First-principles data

* CaY3C6 (space group R3c), spin-orbit: if heavy: DFT-r2SCAN ω_log (r2SCAN, with any SOC correction) 17.7 meV, defect-free London length λ_L calculated with r2SCAN, including the spin-orbit correction if any 195 nm, coherence length ξ of the defect-free superconductor from r2SCAN, with any correction for spin-orbit interaction 3 nm, spread of the SC gap Δ(k) over the FS (r2SCAN, incl. any SOC correction) 19 %, λ⟨ω²⟩ (r2SCAN, with any SOC correction) 1423 meV²